Task: estimate the MACE-MPA-0 (machine-learned potential) result for KTlI₂(112̄0) surface (R3̄m) (4.9-Å-thick slab).
Answer: surface energy 0.11 J/m2

Task: estimate the r²SCAN result for BaCuBiTe₃(010) surface (P2₁/m) (13.2-Å-thick slab).
Answer: VBM depth below vacuum 4.40 eV

Task: estimate the HSE06 result for NaAg2Cl3 (I4/mmm).
Answer: theoretical band gap 2.74 eV

Q: What does HSE06 give for MgPb₂SSe₂(112̄0) surface (P3m1) (10.2-Å-thick slab)?
A: The theoretical band gap is 1.93 eV.

Task: estimate the HSEsol result for the Vac_{S}[0] defect in a sheet of silicon(II) sulfide (48-atom simulation cell).
Answer: theoretical max. energy gap near EF 0.971 eV and theoretical E_gap (HOMO-LUMO) 0.971 eV

Q: What does r²SCAN give for YAgSSe(0001) surface (R3̄m) (10.9-Å-thick slab)?
A: The mean nearest-neighbor separation is 2.723 Å, the slab thickness between the outermost nuclei is 9.339 Å and the minimum interatomic distance is 2.719 Å.

Task: estimate the PET-OMat-S (machine-learned potential) result for the Ca_{Ba} defect (site 1 of 2) in Ba₃ScRu₂O₉ (P3̄m1) (1 of 6 replaced).
Answer: substitution energy E_sub 0.31 eV

Q: What does r²SCAN give for Na substituting for Sc in rock-salt ScN (1 in 16)?
A: The cell length a is 4.509 Å, the doped-site bond distance d_avg, averaged over the 6 nearest neighbours is 2.365 Å and the ΔV_atom/V_atom is 0.701 %.

Q: What does PBEsol give for AuBiTe(001) surface (P2₁3) (3.4-Å-thick slab)?
A: The surface energy is 0.25 J/m2.

Q: What does PBEsol give for the W_{Hf} defect (site 2 of 2) in Hf₃Ta₄C₇ (P1̄) (1 of 6 replaced)?
A: The electronic density of states near the Fermi level (within about 0.4 eV) is 0.289 states/eV per atom.

Task: estimate the HSE06 result for Ge₃O₄(010) surface (Pbam) (8.4-Å-thick slab).
Answer: surface energy 0.30 J/m2

Q: What does HSE06 give for CaNi₂O₅(100) surface (Pmmn) (5.4-Å-thick slab)?
A: The theoretical band gap is 2.20 eV.

Task: estimate the LDA result for a (110)-oriented film of MoPtPd (film thickness ~11 Å, plane indexed on the ordered lattice, Au replacing the outermost Pd atoms).
Answer: electronic density of states near the Fermi level (within about 0.2 eV) 0.720 states/eV per atom

Task: estimate the vdW-DF2 result for the Ga_{Zn} defect in CoPtZn₂ (Fm3̄m) (1 of 16 replaced) (remark: doubtful: it includes the strain energy of another functional's geometry).
Answer: substitution energy E_sub -0.20 eV

Q: What does PBEsol give for the (311) surface of L12 Pt3Sn (Pm-3m) (6.0 Å film)?
A: The electronic density of states near the Fermi level (within about 0.2 eV) is 0.686 states/eV per atom.

Q: What does PBEsol give for Ir₂CoGe₄ (C2/m)?
A: The bulk modulus B0 is 138 GPa.

Q: What does r2SCAN+D3(BJ) give for NbW₄S₁₀ (Cm)?
A: The electronic density of states near the Fermi level (within about 0.4 eV) is 0.222 states/eV per atom.

Task: estimate the BEEF-vdW result for the Vac_{Rb}[0] defect in Rb₂NbSeCl₅ (I4mm) (36-atom simulation cell).
Answer: theoretical max. energy gap near EF 1.510 eV and theoretical E_gap (HOMO-LUMO) 0.000 eV

Task: estimate the HSE06 result for Sm2Ti2O5S2 (I4/mmm).
Answer: net magnetic moment μ 0.91 μB/atom

Task: estimate the MGGAC result for LiLuPtGe (F4̄3m).
Answer: theoretical band gap 0.85 eV

Q: What does r²SCAN give for the Ti_{Sc} defect in LaSc₂In₃ (P4/mmm) (1 of 8 replaced)?
A: The substitution energy E_sub is 1.05 eV.

Task: estimate the PBEsol+SOC result for InGaO₃ II.
Answer: theoretical max. energy gap near EF 1.484 eV and theoretical E_gap (HOMO-LUMO) 1.484 eV
In the lab, InGaO3 (β-Ga2O3 type, C2/m) shows a band gap of 3.3 eV (approximate).

Task: estimate the r2SCAN+SOC result for Ta₅Mo₄(101) surface (I4/mmm) (12.1-Å-thick slab).
Answer: electronic density of states near the Fermi level (within about 0.2 eV) 0.804 states/eV per atom

Task: estimate the HSE06 result for the Vac_{N}[0] defect (site 4 of 4) in Hf₂ZrNbN₄ (Pmm2) (32-atom supercell, elemental reference states) (remark: doubtful: it includes the strain energy of another functional's geometry).
Answer: defect formation enthalpy ΔHf 3.48 eV